cubic Sc4Ir7Ge6 [Im-3m], silicon on the germanium site, 1 out of 12 | vdW-DF-cx | density of states within about 0.4 eV of the Fermi level: 0.396 states/eV per atom